Calculated properties

compound	theory	remark	BDE(0 K) [eV]
gas-phase dissociation RhCp(C2H4)(CO) → RhCp(C2H4) + CO	ωB97M-V//ωB97X-D3(BJ)	not checked against measurements; far from the other functionals	1.92